According to DFT-HSE06, LiNpO<sub>2</sub>(PO<sub>4</sub>) (P-1, triclinic) has a computed VBM–CBM gap of 3.80 eV.
At the DFT-HSE06 level, Li2Pb3US6 (C2/m) shows a computed VBM–CBM gap of 2.29 eV.
According to DFT-HSE06, ordered VI<sub>0.5</sub>Br<sub>1.5</sub> (C2/m, monoclinic) has a computed VBM–CBM gap of 3.85 eV.
According to DFT-HSE06, NH<sub>4</sub>CoPO<sub>4</sub>·H<sub>2</sub>O (Pmn2<sub>1</sub>, orthorhombic) has a computed VBM–CBM gap of 4.64 eV.
At the DFT-HSE06 level, fcc erbium(III) hydride (remark: 4f levels left out) shows a computed VBM–CBM gap of 0.00 eV.
According to r²SCAN+rVV10, Sn<sub>3</sub>AsSe<sub>6</sub> (P2<sub>1</sub>/m, monoclinic) has a computed VBM–CBM gap of 0.00 eV.
At the DFT-HSE06 level, Ni<sub>8</sub>In<sub>2</sub>Se (P4/mmm, tetragonal) shows a computed VBM–CBM gap of 0.00 eV.
According to DFT-r2SCAN, Sc<sub>6</sub>Ir<sub>5</sub>Zn (Immm, orthorhombic) has a computed VBM–CBM gap of 0.00 eV.
According to DFT-r2SCAN, Ca<sub>2</sub>Ni<sub>2</sub>Al (C2/c, monoclinic) has a computed VBM–CBM gap of 0.00 eV.
At the DFT-HSE06 level, Cs<sub>2</sub>FeSe<sub>2</sub> (Ibam, orthorhombic) shows a computed VBM–CBM gap of 2.62 eV.
According to DFT-r2SCAN, Zr<sub>3</sub>Ir<sub>2</sub>PdIn<sub>2</sub>Al (Amm2, orthorhombic) has a computed VBM–CBM gap of 0.00 eV.
According to r²SCAN+rVV10, BaSnSeS (P63mc) has a computed VBM–CBM gap of 0.88 eV.
At the DFT-HSE06 level, Na<sub>2</sub>Sr<sub>3</sub>PuO<sub>6</sub> (C2/m, monoclinic) shows a computed VBM–CBM gap of 3.40 eV.
At the DFT-HSE06 level, AlAsO4 (C2221) shows a computed VBM–CBM gap of 6.23 eV.
At the DFT-HSE06 level, AgCr<sub>2</sub>Te<sub>4</sub> (Fd-3m, cubic) shows a computed VBM–CBM gap of 0.00 eV.
According to DFT-r2SCAN, Rb3Lu(AsO4)2 (P-3m1) has a computed VBM–CBM gap of 4.50 eV.